Computed values

Compound & Symmetry & Functional & Remark & E$_{form}$ [eV atom⁻¹] \\
\hline
CaRu2Zn2B & P4/mmm & HSE06 & - & -0.3 \\
rhombohedral NaLi$_2$MoF$_6$ & R-3, rhombohedral & HSE06 & - & -2.8 \\
orthorhombic Zr$_2$AuAg & Pmm2, orthorhombic & r2SCAN+rVV10 & doubtful: it includes the strain energy of another functional's geometry & -0.3 \\
trigonal TaSi$_4$C$_4$Sn & P3m1, trigonal & optB88-vdW & doubtful: it includes the strain energy of another functional's geometry & 0.2 \\
tetragonal Sc$_2$Hf$_2$O$_5$Se$_2$ & I4/mmm, tetragonal & PBEsol & - & -2.9 \\
tetragonal LiZn$_2$GaS$_4$ & I-42m, tetragonal & r2SCAN+D4 & - & -1.1 \\
orthorhombic WIr$_2$Rh & Cmcm, orthorhombic & PET-OMat-S (machine-learned potential) & - & -0.4 \\
KO2Cl & C2/c & GAM & doubtful: it includes the strain energy of another functional's geometry & -0.6 \\